## Fe12PdPt3 in Im-3m, no. 229
r2SCAN results
enthalpy of formation: -0.1 eV/atom

## Ta6Al7 in R-3m, no. 166
PBEsol results
enthalpy of formation: -0.2 eV/atom

## Sn5HgSe6 in C2/m, no. 12
r2SCAN results
remark: doubtful: it includes the strain energy of another functional's geometry
enthalpy of formation: -0.3 eV/atom

## Zr4OsRu3Fe4Sn4 in P-43m
PET-OMat-S (machine-learned potential) results
enthalpy of formation: -0.3 eV/atom

## KLiNb2O6 in R3
optB88-vdW results
enthalpy of formation: -2.8 eV/atom

## MoCo5 in P-62m, no. 189
vdW-DF2 results
remark: doubtful: it includes the strain energy of another functional's geometry
enthalpy of formation: 0.1 eV/atom

## InAlTe3 in R3m, no. 160, nanosheet, 1-layer slab
r2SCAN results
remark: doubtful: it includes the strain energy of another functional's geometry
enthalpy of formation: -0.4 eV/atom

## Rh2PdZn3 in P4/mmm, no. 123
LDA results
remark: doubtful: it includes the strain energy of another functional's geometry
enthalpy of formation: -0.5 eV/atom

## TiNb3C2P2 in P3m1, no. 156
MACE-MPA-0 (machine-learned potential) results
enthalpy of formation: -0.9 eV/atom

## La2NiCuGe2 in P-6m2
PBEsol results
enthalpy of formation: -0.7 eV/atom

## Ta5VN10 in Amm2
MACE-MPA-0 (machine-learned potential) results
enthalpy of formation: -1.0 eV/atom

## NiBiTe in P3m1
PBEsol results
enthalpy of formation: -0.2 eV/atom